Simulation summary

Formula, Space group, System, Theory, Remark, Highest zone-center phonon [cm⁻¹]
ordered Sr₁.₅Ca₀.₅Li, "P4/mmm, no. 123", -, SevenNet-0 (machine-learned potential), without LO-TO splitting, 177
LuCuOTe, "P4/nmm, no. 129", -, r2SCAN+D3(BJ)-ATM, without LO-TO splitting, 524
Al₂Se₂Te, "I4₁md, no. 109", -, PET-OMat-S (machine-learned potential), without LO-TO splitting, 416
TiVInC (titanium vanadium indium carbide), "P6̄m2, no. 187", -, PET-OMAD-S (machine-learned potential), without LO-TO splitting, 682
ordered SrZr₀.₅Ti₀.₅O₃, "C2/m, no. 12", +1.6% biaxial (001) strain at constant perpendicular cell length, PBEsol, without LO-TO splitting, 773
Ti-Ru-Ag-Al compound Ti₂Ru₄AgAl₃, "P4mm, no. 99", -, PET-OMat-S (machine-learned potential), without LO-TO splitting, 371
PdAlSb (palladium aluminum antimonide), "F4̄3m, no. 216", -, LDA, without LO-TO splitting, 211
ordered Hf₀.₂₅Zr₀.₇₅Se₁.₅Te₀.₅, "P3m1, no. 156", +0.75% isotropic strain within the (0001) plane, r2SCAN+D3(BJ), without LO-TO splitting, 254